crystal, symmetry, theory, calculated electronic band gap [eV]
MgZn5Te6, P3m1, hybrid DFT (HSE06), 2.25